crystal; symmetry; system; lab value; theory; formation energy [eV/atom]
RbSnBi; Pnma; -; -; DFT (PBE); -0.3
Zr5Sn3H; P63/mcm; -; -; r2SCAN meta-GGA; -0.6
As2O3; Fdd2; -; As2O3 (monoclinic, P21/c): formation enthalpy = -664 kJ/mol (298.15 K); r²SCAN+rVV10; -1.3
PdPtSi; P4/nmm; spin polarization neglected; -; r2SCAN meta-GGA; -0.7
Cs3KFeSe3; P31c; -; -; r²SCAN+rVV10; -1.1
RbCuHf2Te5; P21/m; -; -; r2SCAN meta-GGA; -0.9
BaAg2Hg2S4; P-1; -; -; r²SCAN+rVV10; -0.7
Rb5AuBi2; P63/mmc; -; -; r²SCAN+rVV10; -0.5
BaAs2; C2/c; -; -; r²SCAN+rVV10; -0.9
NiAs-type IrSn; P63/mmc; -; -; DFT (PBE); -0.2
Na2Al2As2O; P-6m2; -; -; r2SCAN meta-GGA; -1.2
NaMoSi2O6; I4/m; -; -; r2SCAN meta-GGA; -2.6